Compound, Symmetry, System, experiment, Method, Remark, Result
GaIn3O6, Pm, -, -, PBEsol, -, mean distance from In to its 5 nearest neighbours 2.169 Å
cubic SrF2(311) surface, -, 5.3 Å film, -, PBEsol, -, electron affinity 0.5 eV
monoclinic MoSSe, Cm, -, -, PET-OMAD-S+D3(BJ) (machine-learned potential), -, formation energy -0.9 eV/atom
ZrO2, C2/m, "(100) surface, 12.6 Å film", "ZrO2 (amorphous): mean surface energy 0.5 J/m² (surface in air, drop solution calorimetry)", revPBE, doubtful: it includes the strain energy of another functional's geometry, surface energy 0.7 J/m2